We ran r2SCAN+rVV10 on a surface Ti atom (bonded to 5 N, and to C of the adsorbate; 0.1 Å below the adsorbate-free surface's top heavy atom) beside intact adsorbed GaEt3 on bare TiN(100) (coverage 0.86 per nm²) and found that its minimum Ti–N bond length is 2.05 angstrom, its maximum Ti–N bond length is 2.18 angstrom and its substrate–adsorbate bond distance d(Ti–C) is 2.72 angstrom.
When a Ti atom (in C6H18N3Ti; bonded to 3 N, and to 2 O of the surface) of the adsorbed product of the step Ti(NMe2)4 → Ti(NMe2)3* + NMe2* on Mo(110), with half a layer of O in threefold hollows (2×1) (coverage 0.89 per nm²) is calculated with r2SCAN+rVV10 (remark: the product may have lower forms), the minimum Ti–N bond length is 1.92 angstrom, the maximum Ti–N bond length is 2.08 angstrom, the shortest Ti–O bond length to the surface is 1.97 angstrom, the longest Ti–O bond length to the surface is 2.09 angstrom and the vertical position with respect to the top non-H surface atom prior to adsorption is 1.6 angstrom.
We ran r2SCAN+rVV10 on a Ti atom (in C8H25N4Ti, which has no bond to the surface; bonded to 4 N) of reacted Ti(NMe2)4 (turned into C8H25N4Ti (with H from the slab, with no bond to the surface)) on ruthenium (0001) bearing a complete H adlayer in the fcc positions (adsorbate coverage of 0.99 per nm²) (remark: other products may be lower) and found that its minimum Ti–N bond length is 1.86 angstrom, its maximum Ti–N bond length is 2.17 angstrom and its vertical position with respect to the top non-H surface atom prior to adsorption is 4.7 angstrom.